The band of the Si-O stretch of OH bonded to Si (mixed with the motion of the slab's own bonds; the lower in wavenumber of 2 such; 2 modes per cell) at the reacting site after the step O-H* + SiMe3(OMe) → O-SiMe2(OMe)* + CH4 on hydroxylated (101) face of α-cristobalite SiO2 with 4.9 OH nm⁻² present as single silanols (1.6 nm² cell) was studied in PBEsol (remark: not checked against measurements; the product may have lower forms; rough, from few k-points), where its infrared intensity (per cell, summed over both in-plane directions) equals 130 km/mol. The band of the N-H stretch of weakly hydrogen-bonded NH2 bonded to Hf and Si (the higher in wavenumber of 2 such; one mode per cell) at the reacting site after the step N-H* + HfBr4 → N-HfBr3* + HBr on β-Si3N4(0001) covered with NH2 (6.0 nm⁻²) and NH (6.0 nm⁻²) (1.5 nm² cell) was studied in PBEsol (remark: not checked against measurements; the product may have lower forms; rough, from few k-points), where its infrared intensity (per cell, summed over both in-plane directions) equals 220 km/mol. Within PBEsol, the band of the symmetric C-H stretch of CH3 bonded to Si (one mode per cell) at the reacting site after the step SiH3CH3(g) → SiH2CH3* + H* (at the two atoms of one dimer (bare Ge and bare Ge)) on otherwise hydrogen-saturated 2×1 silicon (001) surface (2.4 nm² cell) (remark: not checked against measurements; the product may have lower forms) is found to have an infrared intensity (per cell, field normal to the surface) of 0.2 km/mol. Within PBEsol, the band of the Ga-O stretch of OH bonded to Ga (one mode per cell) at the reacting site before the step O-H* + SiH3(NiPr2) → O-SiH3* + HNiPr2 on amorphous InGaZnO4 with a surface OH density of 6.9 nm⁻² (1.2 nm² cell) (remark: not checked against measurements; one small patch, and a learned potential made the glass) is found to have an infrared intensity (per cell, field normal to the surface) of 19 km/mol.